Simulation summary

## reaction Ru(dmpd)2* → Ru(CH3C(CH)CHC(CH2)CH3)(dmpd)* + H* on Ru(0001), dmpd: 2,4-dimethylpentadienyl
rev-vdW-DF2 results
remark: this method puts whole depositions too far uphill
reaction energy (each species adsorbed separately): -3.37 eV